Si2Te in Cmcm
functional: r2SCAN+D4
magnetic moment per atom: 0.0 Bohr magnetons per atom

ordered Mg0.8Zn0.2O in I4/m, ion: H, by: interstitial, directions: 1
functional: r2SCAN (on a learned potential's structures, which DFT didn't relax again where its forces were small, with any size correction from that potential's own relaxations)
lowest energy barrier for long-range migration of interstitial H: 0.421 eV

CaMn3(P2O7)2 in P21/c
functional: r2SCAN+U
volumetric mass density: 3.51 g cm⁻³
energy relative to competing phases: 10 meV atom⁻¹

spinel Lu2MgS4, interstitial hydrogen atom (H_i)
functional: the study of a defect (r2SCAN+rVV10, against HSE06's band edges)
mid-gap defect formation energy in the most favourable chemical-potential limit: 1.43 eV

ScGeO in P4/nmm
functional: r²SCAN
cell volume per atom: 16 A^3/atom

AsSe2 in C2
functional: r2SCAN+D4
ΔE_vac across an isolated layer: 0.00 eV

Sc3Cu2Ag in P4/mmm, (110) surface
functional: r2SCAN+rVV10
E_surf: 1.5 J/m^2

NiNb2O6 in P-1
functional: r2SCAN+U
rigidity modulus: 52 GPa
Young's modulus: 133 GPa

ZrTi2O6 in P1
functional: HSE06
calculated bandgap: 4.4 eV

Mg5GaSn in P4/mmm, (112) facet
functional: r²SCAN
remark: on (112), next to Ga and Mg
r2SCAN H2(g) dissociative chemisorption barrier: 0.734 eV
E_ads(dissociated H2, adjacent fragments, r2SCAN): -0.30 eV
transition-state energy ETS for dissociative adsorption of H2 (r²SCAN): 0.73 eV

Ge4Sb2Te7 in R-3m
functional: r2SCAN+rVV10
heat of formation: -0.1 eV/atom
measured: formation enthalpy = -134.9 kJ/mol (layered tetradymite-like, 298 K, silver-saturated, extrapolated from 455-505 K, EMF of galvanic cells)

ThNi2Ge2 in I4/mmm, (103) facet, treated as non-magnetic
functional: r²SCAN
E_surf: 1.2 J/m^2

Fe21Al2B6 in Fm-3m, j: 1.0, double counting: fixed, kelvin: 600
functional: r2SCAN+DMFT at 600 K with J = 1 eV and a fixed double counting
smaller of the magnetic-ion shares of the valence and conduction band edge states in DMFT, taken as 0 when no gap exists or a wide band sets it: 0.00 %

Y7CdZr8N16 in P-1
functional: r²SCAN
rigidity modulus: 147 GPa
Young's modulus: 358 GPa

wolframite-type ScTaO4 in P2/c, V on Sc's site
functional: the study of a defect (r2SCAN, along one configuration coordinate)
defect luminescence FWHM at 300 K: 0.69 eV
Huang-Rhys factor of the defect: 13.2

CuNiCr2O8 in P-1, (01-2) facet
functional: HSE06, as a correction to r2SCAN+U+rVV10
remark: about 1.1 eV more on a face of like energy
ionisation energy calculated with HSE06: 8.60 eV
HSE06 electron affinity of the most stable surface: 5.75 eV

W3MnB4 in Pmm2
functional: r²SCAN
rigidity modulus: 208 GPa
Young's modulus: 512 GPa

Zr3IrN in Cmcm
functional: r²SCAN
heat of formation: -1.3 eV/atom

KNaTiO3 in C2/c
functional: r²SCAN
heat of formation: -2.7 eV/atom

Zn5In2S8 in C2
functional: DD-RSH-CAM with spin-orbit coupling
calculated difference between the lowest direct and fundamental band gaps (E_dir − Eg) in DD-RSH-CAM: 0.00 eV

cubic rubidium hexaiodostannate
functional: HSE06
calculated bandgap: 0.8 eV

Nb4GaGeC2 in P-6m2
functional: r²SCAN
magnetic moment per atom: 0.0 Bohr magnetons per atom

chalcopyrite MgSiSb2
functional: r²SCAN
heat of formation: -0.1 eV/atom

ordered TiGe0.5Si0.5 in P2_1/m, interstitial nitrogen atom (N_i)
functional: r²SCAN
binding energy of a single interstitial N atom: -0.32 eV
V(host + one N atom) − V(host): 6.7 Å3
change in the cell's net magnetic moment due to a single nitrogen interstitial: 0.00 Bohr magnetons

stannite Cu2HgGeTe4 in I-42m, (112) facet
functional: r²SCAN
E_surf: 0.4 J/m^2

MgSnAsP in I212121
functional: HSEsol
cell volume per atom: 26 A^3/atom

Fe5Ga3Ge2 in C2/m, (100) surface
functional: r²SCAN
E_surf: 1.0 J/m^2

BeCdSi2As4 in I-4, iridium substitutional on silicon (IrSi)
functional: r2SCAN, against HSE06's band edges
donor ionization energy ΔED from the conduction band edge: 1.21 eV
defect acceptor level above the valence band edge: 1.06 eV
ionization energy of the deepest defect level, measured from the nearer band edge: 0.74 eV

YNb3O9 in C2/c
functional: r²SCAN
volumetric mass density: 3.17 g cm⁻³
energy relative to competing phases: 167 meV atom⁻¹
E_coh: 6.75 eV/atom

CoPd2Pt2 in I4/mmm
functional: r²SCAN
magnetic moment per atom: 0.7 Bohr magnetons per atom

Ta4Fe4Si7 in I4/mmm
functional: r2SCAN+rVV10
cell volume per atom: 13 A^3/atom

SnGeTe3 in P-31m
functional: r2SCAN+rVV10
magnetic moment per atom: 0.0 Bohr magnetons per atom